monoclinic HfO₂, complex formed by nitrogen replacing oxygen and a fluorine interstitial, charge -1, spin 1/2, on the O site with 3 Hf at a mean 2.08 Å, about C1 symmetry, nucleus: Hf with 6 O at 2.04 to 2.27 Å and 1 N at 2.15 Å, 2.15 Å from the atom with the most spin
functional: HSE06
remark: this charge is never the stable one; the isotropic part lacks core polarization
isotropic hyperfine coupling constant of ¹⁷⁷Hf: -18.4 MHz
axial hyperfine constant b of hafnium-177 with A∥ = a + 2b: -0.60 MHz